F4 Sn1 [I4/mmm] by r²SCAN+rVV10 => elastic stiffness constant C11 321 GPa, elastic stiffness constant C12 3.9 GPa, elastic stiffness constant C13 3.1 GPa, elastic stiffness constant C33 60.6 GPa, elastic stiffness constant C44 23.4 GPa, elastic stiffness constant C66 19.7 GPa
Ag2 Cr2 Pd1 S6 [C2/m] by r2SCAN => elastic stiffness constant C11 110 GPa, elastic stiffness constant C12 30.5 GPa, elastic stiffness constant C13 39.4 GPa, elastic stiffness constant C22 103 GPa, elastic stiffness constant C23 27.8 GPa, elastic stiffness constant C33 148 GPa
As1 Ba2 Rh1 [P21/m] by r²SCAN+rVV10 => elastic stiffness constant C11 63.7 GPa, elastic stiffness constant C12 22.0 GPa, elastic stiffness constant C13 38.4 GPa, elastic stiffness constant C22 84.9 GPa, elastic stiffness constant C23 23.8 GPa, elastic stiffness constant C33 68.1 GPa
Ca1 O8 V4 [C2/m] by r²SCAN+U => elastic stiffness constant C46 1.9 GPa
La3 P2 Se1 [Immm] by r²SCAN+rVV10 => elastic stiffness constant C44 31.8 GPa, elastic stiffness constant C55 78.6 GPa, elastic stiffness constant C66 32.0 GPa
Ba1 Pt1 S6 [P-1] by r²SCAN+rVV10 => elastic stiffness constant C11 84.0 GPa, elastic stiffness constant C12 9.3 GPa, elastic stiffness constant C13 11.6 GPa, elastic stiffness constant C22 57.6 GPa, elastic stiffness constant C23 10.4 GPa, elastic stiffness constant C33 38.3 GPa
Cr1 Mn4 S8 [R-3m] by r2SCAN => elastic stiffness constant C11 124 GPa, elastic stiffness constant C12 37.0 GPa, elastic stiffness constant C13 32.6 GPa, elastic stiffness constant C33 92.5 GPa, elastic stiffness constant C44 35.6 GPa, elastic stiffness constant C14 -2.4 GPa
narsarsukite (Na2TiSi4O11) by r2SCAN => elastic stiffness constant C16 -1.6 GPa
Al4 Pd5 Zr1 [P4/mmm] by r2SCAN => elastic stiffness constant C11 193 GPa, elastic stiffness constant C12 149 GPa, elastic stiffness constant C13 145 GPa, elastic stiffness constant C33 224 GPa, elastic stiffness constant C44 88.4 GPa, elastic stiffness constant C66 79.3 GPa
Ga4 Ir3 Rh1 [P4/mmm] by r2SCAN => elastic stiffness constant C11 335 GPa, elastic stiffness constant C12 183 GPa, elastic stiffness constant C13 193 GPa, elastic stiffness constant C33 317 GPa, elastic stiffness constant C44 75.3 GPa, elastic stiffness constant C66 38.8 GPa
O5 Rh1 Sc1 Sr2 [Cmc21] by r2SCAN => elastic stiffness constant C11 233 GPa, elastic stiffness constant C12 71.4 GPa, elastic stiffness constant C13 62.9 GPa, elastic stiffness constant C22 259 GPa, elastic stiffness constant C23 79.3 GPa, elastic stiffness constant C33 88.6 GPa
Ba1 In2 Sr4 [R-3m] by r2SCAN => elastic stiffness constant C11 36.4 GPa, elastic stiffness constant C12 18.0 GPa, elastic stiffness constant C13 10.4 GPa, elastic stiffness constant C33 38.1 GPa, elastic stiffness constant C44 13.3 GPa, elastic stiffness constant C14 1.5 GPa
As5 Co5 Nb4 [I-4] by r2SCAN => elastic stiffness constant C16 -1.9 GPa
B3 Pd1 W3 [Cmcm] by r2SCAN => elastic stiffness constant C44 200 GPa, elastic stiffness constant C55 213 GPa, elastic stiffness constant C66 224 GPa
Al4 Ca1 Y1 [F-43m] by r2SCAN => elastic stiffness constant C11 154 GPa, elastic stiffness constant C12 32.2 GPa, elastic stiffness constant C44 52.9 GPa
C13H14Br2 [P-1] by r²SCAN+rVV10 => elastic stiffness constant C44 9.0 GPa, elastic stiffness constant C55 2.4 GPa, elastic stiffness constant C66 7.2 GPa, elastic stiffness constant C14 -1.3 GPa, elastic stiffness constant C15 -0.6 GPa, elastic stiffness constant C16 -0.1 GPa
Co3 In1 Sc4 [P4/mmm] by r2SCAN => elastic stiffness constant C11 176 GPa, elastic stiffness constant C12 38.2 GPa, elastic stiffness constant C13 60.6 GPa, elastic stiffness constant C33 147 GPa, elastic stiffness constant C44 67.8 GPa, elastic stiffness constant C66 60.7 GPa
Co1 Ga2 Y2 [C2/m] by r2SCAN => elastic stiffness constant C46 4.1 GPa
As1 Li1 O3 [C2/c] by r2SCAN => elastic stiffness constant C11 95.0 GPa, elastic stiffness constant C12 21.8 GPa, elastic stiffness constant C13 31.1 GPa, elastic stiffness constant C22 73.5 GPa, elastic stiffness constant C23 49.5 GPa, elastic stiffness constant C33 148 GPa
Ga2Te2Se [Cc] by r²SCAN+rVV10 => elastic stiffness constant C11 53.8 GPa, elastic stiffness constant C12 14.1 GPa, elastic stiffness constant C13 17.1 GPa, elastic stiffness constant C22 37.7 GPa, elastic stiffness constant C23 23.6 GPa, elastic stiffness constant C33 89.8 GPa
C26H22N4O6 [P-1] by r²SCAN+rVV10 => elastic stiffness constant C45 3.1 GPa, elastic stiffness constant C46 0.3 GPa, elastic stiffness constant C56 -1.3 GPa
Bi3 Se2 Te2 [C2/m] by r²SCAN+rVV10 => elastic stiffness constant C44 6.2 GPa, elastic stiffness constant C55 18.0 GPa, elastic stiffness constant C66 10.1 GPa, elastic stiffness constant C15 -3.4 GPa, elastic stiffness constant C25 1.3 GPa, elastic stiffness constant C35 8.2 GPa
ZrTi3Co2 [Cmcm] by r2SCAN => elastic stiffness constant C11 220 GPa, elastic stiffness constant C12 134 GPa, elastic stiffness constant C13 87.2 GPa, elastic stiffness constant C22 203 GPa, elastic stiffness constant C23 74.5 GPa, elastic stiffness constant C33 257 GPa
C22H27CoO6Ti [P1] by r²SCAN+rVV10 => elastic stiffness constant C45 0.4 GPa, elastic stiffness constant C46 0.2 GPa, elastic stiffness constant C56 -0.8 GPa
B4 Cr3 Mn3 [Amm2] by r2SCAN => elastic stiffness constant C11 432 GPa, elastic stiffness constant C12 142 GPa, elastic stiffness constant C13 130 GPa, elastic stiffness constant C22 470 GPa, elastic stiffness constant C23 84.2 GPa, elastic stiffness constant C33 463 GPa
La2NS [R-3m] by r2SCAN => elastic stiffness constant C11 161 GPa, elastic stiffness constant C12 70.0 GPa, elastic stiffness constant C13 75.3 GPa, elastic stiffness constant C33 163 GPa, elastic stiffness constant C44 67.6 GPa, elastic stiffness constant C14 13.6 GPa
Al7 N8 Y1 [Cm] by r2SCAN => elastic stiffness constant C46 10.8 GPa
Co1 O6 Ti1 Y2 [P21/c] by r²SCAN+U => elastic stiffness constant C11 295 GPa, elastic stiffness constant C12 138 GPa, elastic stiffness constant C13 120 GPa, elastic stiffness constant C22 320 GPa, elastic stiffness constant C23 146 GPa, elastic stiffness constant C33 249 GPa
B2 Ni5 [C2/c] by r2SCAN => elastic stiffness constant C11 377 GPa, elastic stiffness constant C12 195 GPa, elastic stiffness constant C13 181 GPa, elastic stiffness constant C22 305 GPa, elastic stiffness constant C23 231 GPa, elastic stiffness constant C33 350 GPa
Cr1 S3 Sb1 [Pnma] by r²SCAN+rVV10 => elastic stiffness constant C44 27.9 GPa, elastic stiffness constant C55 31.6 GPa, elastic stiffness constant C66 50.3 GPa
Ti6GaC [R-3] by r2SCAN => elastic stiffness constant C15 -18.2 GPa
Y5Mn2C7 [Cmmm] by r2SCAN => elastic stiffness constant C11 254 GPa, elastic stiffness constant C12 31.9 GPa, elastic stiffness constant C13 16.3 GPa, elastic stiffness constant C22 246 GPa, elastic stiffness constant C23 67.2 GPa, elastic stiffness constant C33 237 GPa